formula & space group & case & theory & remark & result \\
\hline
Ni(CH$_2$CHCH$_2$)$_2$ + Zn(C$_2$H$_5$)$_2$ → Ni(CH$_2$CHCH$_2$)(C$_2$H$_5$) + Zn(CH$_2$CHCH$_2$)(C$_2$H$_5$) (gas-phase ligand exchange) & - & - & transition-state theory with Eckart tunneling on PBE0-D3(BJ)//ωB97X-D3(BJ) & not checked against measurements & log10 of the rate constant in cm³ molecule⁻¹ s⁻¹ (100 °C, high-pressure limit) -21.0; log10 of the rate constant in cm³ molecule⁻¹ s⁻¹ (200 °C, high-pressure limit) -18.4; log10 of the rate constant in cm³ molecule⁻¹ s⁻¹ (300 °C, high-pressure limit) -17.2; log10 of the rate constant in cm³ molecule⁻¹ s⁻¹ (400 °C, high-pressure limit) -16.8 \\
4-layer stack of H-MoTe2 in AbA BcB CaC AbA stacking & - & sites lettered from the bottom, anions in capitals, doped by two symmetric gates, carriers at 300 K, atoms held fixed & r2SCAN+rVV10 & not checked against measurements & share of the carriers on layer 3 from the bottom with 1×10¹³ holes per cm² 0.32; share of the carriers on layer 4 from the bottom with 1×10¹³ holes per cm² 0.43; share of the carriers on layer 1 from the bottom with 0.3×10¹³ holes per cm² 0.02; share of the carriers on layer 2 from the bottom with 0.3×10¹³ holes per cm² 0.15; share of the carriers on layer 3 from the bottom with 0.3×10¹³ holes per cm² 0.37; share of the carriers on layer 4 from the bottom with 0.3×10¹³ holes per cm² 0.46 \\
amorphous SiO$_2$ with 4.1 OH per 100 Å² of surface & - & WCl5 adsorbed on a full inhibitor layer of (dimethylamino)trimethylsilane (bound by SiMe3(NMe2) + H* → SiC3H9* + C2H7N; 2.8 per nm²), 1.45 nm² cell & transition-state theory on HSE06-D3(BJ)//r2SCAN+rVV10 & not checked against measurements; one patch of a glass that a learned potential made; the slab has a lower form; with estimated vibrations & log10 of the rate constant of molecular desorption in s⁻¹ (250 °C) 11.1; log10 of the rate constant of molecular desorption in s⁻¹ (400 °C) 12.4; log10 of the rate constant of molecular desorption in s⁻¹ (550 °C) 13.2 \\
P42/nmc Hf$_{0.5}$Zr$_{0.5}$O$_2$ containing 6.25 cation% La, 6.25 cation% Al and compensating vacancies on 3.12% of O sites & - & stress-free, one quasi-random Hf14Zr14La2Al2O62 cell & PBEsol & not checked against measurements; the tetragonal cell is distorted, and is tetragonal only on average & mean optical permittivity 5.18 \\
*AlH$_2$Cl → *AlH$_2$ + *Cl on RuAl(100) (Al-terminated) & - & - & optB88-vdW//rev-vdW-DF2 & this method puts whole depositions too far uphill & reaction energy (each species adsorbed separately) 0.18 eV \\
monoclinic HfO2(010) between W(110) electrodes with 5.6 more O per nm² & - & added Al atom (bonded to 6 O at 1.89 to 2.00 Å; 3.0 Å into the monoclinic HfO2(010) from the electrode's outer plane) at Al on Hf's site (3.0 Å into the monoclinic HfO2(010) from the electrode's outer plane) in a stack & LAK ΔSCF on r2SCAN geometries & atoms' shifts narrowly missed their lab check; one small model of the interface; the oxide's binding energies are probably too high & core-level Al 2p binding energy (from the Fermi level, calibrated to one measured line) 75.25 eV \\
the gas-phase dissociation RhCl(OH)⁻ → Rh(OH) + Cl⁻ & - & - & ωB97M-V//ωB97X-D3(BJ) & not checked against measurements & dissociation energy at 0 K 2.47 eV \\
H_i defect in amorphous In-Ga-Zn oxide, cation ratio In:Ga:Zn = 10:1:1 & - & 177-atom sample no. 5 & HSE06 (relaxed in HSE06) & a learned potential made the glass; the activation energy is too high, to judge by measurements & long-range migration barrier from the deepest site (charge +1) 1.46 eV \\
Ge (germanium) & P6$_3$/mmc, hexagonal & extrinsic stacking fault (ESF) on (0001), repeated every 56 Å & r2SCAN & not checked against measurements; a shift away from the gap comes only from the repetition & calculated band gap narrowing -0.028 eV; valence band edge relative to the perfect crystal's -0.020 eV; conduction band edge relative to the perfect crystal's 0.008 eV \\
gaseous Ti(NEtMe)⁺ & - & triplet, rearranged, cation of: (ethylmethylamido)titanium & B2GP-PLYP-D3(BJ)//ωB97X-D3(BJ) & the singlet is spin-contaminated, so the true gap is probably about twice this & electronic energy of the singlet relative to the triplet 0.42 eV \\
Hf(NEtMe)4 adsorbed on amorphous Al2O3 with 7.2 OH per nm² & - & coverage 0.45 per nm², intact & r2SCAN+rVV10 & not checked against measurements; one small patch, and a learned potential made the glass; the surface is metastable, as it has a lower form; at best metastable, as a reacted form is lower in r2SCAN+rVV10 & adsorption energy (negative if bound) -1.91 eV \\
monoclinic P21/c HfO$_2$ with 12.5% cation-site Sc doping and 3.12% of O sites vacant for charge compensation & - & clamped to the polar phase's (001) plane at -2% biaxial strain, in its own lowest orientation, one quasi-random Hf28Sc4O62 cell & r2SCAN+rVV10 & not checked against measurements & shortest edge of the pseudocubic cell 4.929 Å; middle edge of the pseudocubic cell 5.100 Å; longest edge of the pseudocubic cell 5.345 Å \\
Mo(N(CH3)2)4 adsorbed on Mo(321) & - & - & r2SCAN+rVV10//rev-vdW-DF2 & the same calculation in rev-vdW-DF2 missed its lab check on binding energies; some starts fell apart, so it may be short-lived & harmonic free energy of adsorption at 10 Pa (200 °C) -3.06 eV; harmonic free energy of adsorption at 10 Pa (300 °C) -2.69 eV; harmonic free energy of adsorption at 10 Pa (400 °C) -2.33 eV \\
CH$_3$OH(ads) → CH$_2$OH(ads) + H(ads) on ε-TaN(10$\bar{1}$1) (N termination) & - & - & harmonic transition-state theory on RPBE//rev-vdW-DF2 & - & log10 of the forward rate constant in s⁻¹ (200 °C) 2.7; log10 of the forward rate constant in s⁻¹ (300 °C) 4.3; log10 of the forward rate constant in s⁻¹ (400 °C) 5.4; log10 of the backward rate constant in s⁻¹ (300 °C, per site at unit coverages) 1.3; log10 of the reaction probability per collision from the gas (300 °C) -5.0 \\
NbOI$_2$-structured monolayer NbOCl$_2$ & - & in a form with no polar shift, on its own relaxed lattice & r2SCAN & not checked against measurements & energy relative to the polar form 27.16 meV per 8-atom cell \\
TiSi$_2$ (titanium disilicide) & Fddd, orthorhombic & Li impurity, rich limits set by the pure elements or spontaneous vacancies, ignoring other compounds & RPBE on r2SCAN geometries & not checked against measurements & equilibrium activation energy of diffusion as an interstitial, from its most stable site (Ti-rich) 2.14 eV; equilibrium activation energy of diffusion as an interstitial, from its most stable site (Si-rich) 1.75 eV \\
4H-silicon carbide & - & substitutional Cd on the Si site (CdSi), on the 2b site with 4 C neighbours at a mean 1.89 Å, with the pure elements as reservoirs & r2SCAN with HSE06 band edges & not converged with the cell's size; not checked against measurements & formation energy with Fermi level in mid gap 5.81 eV; most stable charge with Fermi level in mid gap -1 e \\
interstitial O in amorphous In-Ga-Zn oxide (In:Ga:Zn = 1:1:4) & - & charge 0, as a peroxide ion, with O bonded to Ga at 1.87 Å, Zn at 2.01 Å, and O bonded to In at 2.10 Å, Ga at 2.16 Å & r2SCAN & a learned potential made the glass; the holes would rather be in the valence band & O-O bond length 1.478 Å; highest harmonic wavenumber of the defect's atoms, with the host held 892 cm-1; mean Bader charge of that O -0.70 e \\
InGaZnO$_4$ (IGZO) & P2/m, monoclinic & substitutional vanadium on the Ga site, with its cations ordered, net spin 1 μB at charge +1 and 2 μB at charge 0 & HSE06 + one-dimensional multiphonon theory & the carrier changes its orbital on the way; from an extrapolated curve; depends on where the coupling is taken; such values missed their lab check badly, and real capture can be far faster & direct multiphonon capture cross-section at 300 K (hole capture at charge 0) 2.4e-20 cm²; direct multiphonon capture cross-section at 150 K (hole capture at charge 0) 4.4e-21 cm²; direct multiphonon capture cross-section at 450 K (hole capture at charge 0) 1e-19 cm²; direct multiphonon capture coefficient at 300 K (hole capture at charge 0) 2e-13 cm³/s; activation energy of the capture cross-section near 300 K (hole capture at charge 0) 0.09 eV \\
β-silicon nitride & - & substitutional Y on the Si site (YSi) & r2SCAN & this charge state isn't settled & distance from the Y atom to its nearest neighbour, N (charge +2) 2.21 Å; displacement of the Y atom from the lattice site (charge +2) 2.23 Å; distance from the Y atom to its nearest neighbour, N (charge +1) 2.20 Å; displacement of the Y atom from the lattice site (charge +1) 2.12 Å \\
a-In–Ga–Zn–O with cation ratio In:Ga:Zn = 1:1:2 & - & O atom (bonded to 1 In, 1 Ga and 2 Zn; 2.92 Å from the defect) at an O vacancy (charge +2; the missing O was bonded to 1 Ga and 2 Zn; nearest metals Zn at 2.4 Å, Zn at 2.5 Å, Ga at 3.0 Å, Zn at 3.6 Å and Zn at 3.6 Å) & LAK on r2SCAN geometries & such values missed their lab check; a learned potential made the glass & quadrupole coupling C_Q of ¹⁷O -2.84 MHz \\
H_i defect in amorphous In-Ga-Zn oxide, cation ratio In:Ga:Zn = 2:1:2 & - & 161-atom sample no. 6 & HISS & a learned potential made the glass; the activation energy is too high, to judge by measurements & long-range migration barrier from the deepest site (charge +1) 1.60 eV \\
gas-phase dissociative electron attachment e⁻ + n-C4H10 → nBu⁻ + H & - & parent molecule: butane & ωB97M-V//ωB97X-D3(BJ) & not checked against measurements & thermochemical threshold energy at 0 K 4.31 eV \\
reaction [Fe(H$_2$O)$_6$]²⁺ + C$_3$H$_3$N$_2$⁻ ⇌ [Fe(C$_3$H$_4$N$_2$)(OH)(H$_2$O)$_4$]⁺ + H$_2$O in aqueous solution & - & ligand, in any protonation state: pyrazole & PBE0-D3(BJ)/SMD//B3LYP-D4 with no outer waters & the same calculation in ωB97M-V/SMD missed its lab check; the method's mean absolute error on like measurements is 8.8 log units & log10 of the binding constant at 25 °C 14.6 \\